Simulation summary

## low-density a-InGaZnO4 (ρ = 5.53 g/cm³), Ga atom (bonded to 4 O at 1.82 to 1.86 Å), defect-free, quenched sample 6
r²SCAN results
remark: such values missed their lab check; a learned potential made the glass
⁷¹Ga quadrupolar coupling constant C_Q: 11.2 MHz
EFG tensor asymmetry: 0.73